Calculated properties

Crystal	Space group	Theory	Remark	Energy of mixing from CsSnI3 and CsPbI3 in the Pm-3m structure [meV/atom]
PbSn2Cs3I9	P-3m1, No. 164	BLYP+D3	doubtful: the cell and its end members may not have kept one structure	0.247